Calculated properties

rev-vdW-DF2 gives IrCu (Cmmm, No. 65) a density of states within about 0.2 eV of the Fermi energy of 1.032 states/eV per atom and an average vF of 4.096 10⁵ m/s.